Computed values

potassium copper protactinium sulfide (KCuPaS3) in Cmcm, #63 was studied in DFT-r2SCAN, where its mean electron mass equals 5.90 m_e.
Within DFT-r2SCAN, radium indium ruthenium oxide (Ra2InRuO6) in Fm-3m, #225 is found to have a mean electron mass of 2.50 m_e.
Within DFT-r2SCAN, potassium silver gallium fluoride (K2AgGa3F12) in R-3m, #166 is found to have a mean electron mass of 0.58 m_e.
Within DFT-r2SCAN, NaBC4N4 in Fd-3m, #227 is found to have a mean electron mass of 4.10 m_e.
cesium plutonium tantalum oxide (CsPuTaO6) in Imma, #74 was studied in DFT-r2SCAN, where its mean electron mass equals 3.60 m_e.
Within r2SCAN+rVV10, cesium silver chloride (CsAg3Cl4) in Cmmm, #65 is found to have a mean electron mass of 0.39 m_e.
K3AsS4 in Pnma, #62 was studied in r2SCAN+rVV10, where its mean electron mass equals 1.20 m_e.
Within DFT-r2SCAN, potassium zinc silicide (K2ZnSi) in Cmcm, #63 is found to have a mean electron mass of 0.82 m_e.
magnesium nickel palladium oxide (MgNiPdO4) in Imma, #74 was studied in r2SCAN+U, where its mean electron mass equals 0.97 m_e.
Within DFT-r2SCAN, alpha-quartz GeO2 in P3121 is found to have a mean electron mass of 0.42 m_e.
potassium aluminum telluride (K3AlTe3) in P21/c, #14 was studied in r2SCAN+rVV10, where its mean electron mass equals 0.91 m_e.
CaLaFeO4 in I4mm was studied in r2SCAN+U, where its mean electron mass equals 11.00 m_e.
Within DFT-r2SCAN, praseodymium molybdenum oxide (Pr2MoO6) in I41/acd, #142 is found to have a mean electron mass of 4.10 m_e.
barium strontium silicide (BaSrSi4) in Pnma, #62 was studied in DFT-r2SCAN, where its mean electron mass equals 0.57 m_e.
Within r2SCAN+rVV10, C12H11Br2CuN3 in P21, #4 is found to have a mean electron mass of 16.00 m_e.
Within DFT-r2SCAN, Mn2Fe(CN)6 in P-31m, #162 is found to have a mean electron mass of 3.90 m_e.
barium calcium magnesium bromide (BaCaMgBr6) in P-31c, #163 was studied in r2SCAN+rVV10, where its mean electron mass equals 0.41 m_e.
Within DFT-r2SCAN, BaAl(BO3)F2 in P63/m, #176 is found to have a mean electron mass of 0.47 m_e.
rubidium chromium tin fluoride (Rb2CrSnF6) in C2/m, #12 was studied in r2SCAN+U, where its mean electron mass equals 3.20 m_e.
Within DFT-r2SCAN, SrPo(BO3)2 in R-3, #148 is found to have a mean electron mass of 1.10 m_e.
Within r2SCAN+rVV10, Cu2TeCl6 in R-3, #148 is found to have a mean electron mass of 1.10 m_e.
bismuth indium selenide (Bi3InSe6) in Cmc21, #36 was studied in r2SCAN+rVV10, where its mean electron mass equals 0.35 m_e.
BAsO3 in P-1 was studied in r2SCAN+rVV10, where its mean electron mass equals 1.60 m_e.
Within DFT-r2SCAN, K3Sm(PO4)2 in P21/m is found to have a mean electron mass of 0.88 m_e.
potassium promethium terbium telluride (K3Pm2TbTe6) in C2/m, #12 was studied in r2SCAN+rVV10, where its mean electron mass equals 0.48 m_e.
C15H11IO2S in P-1 was studied in r2SCAN+rVV10, where its mean electron mass equals 4.90 m_e.
Within DFT-r2SCAN, potassium niobium oxide (KNb3O8) in Cmcm, #63 is found to have a mean electron mass of 1.10 m_e.
lanthanum beryllium thorium nitride (LaBeThN3) in P21/m, #11 was studied in DFT-r2SCAN, where its mean electron mass equals 0.61 m_e.
Within r2SCAN+rVV10, barium europium bromide (Ba3EuBr8) in I4/mmm, #139 is found to have a mean electron mass of 0.66 m_e.
strontium silver scandium selenide (SrAgScSe3) in P21/m, #11 was studied in DFT-r2SCAN, where its mean electron mass equals 0.59 m_e.
CuInI3Br in P1, #1 was studied in r2SCAN+rVV10, where its mean electron mass equals 0.45 m_e.
LiInTeSe in I212121, #24 was studied in r2SCAN+rVV10, where its mean electron mass equals 0.26 m_e.